Relaxed structures from a DFT study of the reaction CH3OH* + O* → CH3O* + OH* on Ru(10-15) precovered with 8.9 O per nm²

They can include metastable forms and reference structures, such as a clean host or a free molecule. Learned potentials proposed many of the starting structures, and made any amorphous part.

A slab (O12Ru80), relaxed in rev-vdW-DF2 with the first 40 atoms held:
92
Lattice="12.5651 0 0 -1.1695 10.7792 0 0 0 25" pbc="T T F"
Ru 6.883 0.747 6
Ru 6.591 3.442 6
Ru 6.299 6.136 6
Ru 6.006 8.831 6
Ru 0.308 0.034 6.134
Ru 0.016 2.728 6.134
Ru -0.276 5.423 6.134
Ru -0.569 8.118 6.134
Ru 4.544 1.856 6.803
Ru 4.252 4.551 6.803
Ru 3.96 7.246 6.803
Ru 3.667 9.941 6.803
Ru 10.535 1.143 6.937
Ru 10.242 3.838 6.937
Ru 9.95 6.533 6.937
Ru 9.657 9.227 6.937
Ru 2.498 0.271 7.607
Ru 2.205 2.966 7.607
Ru 1.913 5.661 7.607
Ru 1.621 8.355 7.607
Ru 8.196 2.252 7.741
Ru 7.903 4.947 7.741
Ru 7.611 7.642 7.741
Ru 7.318 10.337 7.741
Ru 0.159 1.381 8.411
Ru -0.134 4.075 8.411
Ru -0.426 6.77 8.411
Ru -0.718 9.465 8.411
Ru 6.149 0.667 8.544
Ru 5.857 3.362 8.544
Ru 5.564 6.057 8.544
Ru 5.272 8.752 8.544
Ru 10.385 2.49 9.214
Ru 10.092 5.185 9.214
Ru 9.8 7.88 9.214
Ru 9.508 10.574 9.214
Ru 3.81 1.777 9.348
Ru 3.518 4.471 9.348
Ru 3.225 7.166 9.348
Ru 2.933 9.861 9.348
Ru 8.379 0.913 10.028
Ru 8.042 3.607 9.981
Ru 7.778 6.3 10.006
Ru 7.46 8.979 9.983
Ru 1.781 0.167 10.147
Ru 1.461 2.898 10.109
Ru 1.185 5.551 10.136
Ru 0.872 8.291 10.104
Ru 5.965 2.016 10.819
Ru 5.668 4.693 10.823
Ru 5.37 7.414 10.825
Ru 5.098 10.093 10.812
Ru 11.953 1.292 10.934
Ru 11.704 4.003 10.915
Ru 11.413 6.692 10.944
Ru 11.107 9.393 10.901
Ru 3.962 0.423 11.602
Ru 3.692 3.129 11.634
Ru 3.371 5.807 11.6
Ru 3.102 8.525 11.64
Ru 8.784 10.553 11.744
Ru 9.662 2.365 11.751
Ru 9.398 5.121 11.82
Ru 9.11 7.798 11.827
Ru 1.57 1.494 12.344
Ru 1.047 6.9 12.321
Ru 7.55 0.823 12.457
Ru 7.247 3.49 12.498
Ru 1.244 4.318 12.473
Ru 6.928 6.208 12.489
Ru 6.656 8.928 12.499
Ru 0.657 9.69 12.476
Ru 12.152 0.058 13.158
Ru 11.853 2.567 13.163
O 2.513 2.965 13.249
O 9.102 3.626 13.199
Ru 11.639 5.481 13.215
Ru 11.361 7.965 13.227
O 8.495 9.206 13.193
O 8.7 6.398 13.255
O 1.95 8.372 13.277
Ru 5.38 1.932 13.368
Ru 5.091 4.654 13.379
Ru 4.801 7.326 13.378
Ru 4.501 10.049 13.368
O 0.125 3.985 14.172
O -0.448 9.635 14.185
O 5.478 0.596 14.732
O 5.129 3.28 14.704
O 4.844 5.981 14.735
O 11.349 6.696 14.658
O 4.565 8.681 14.705
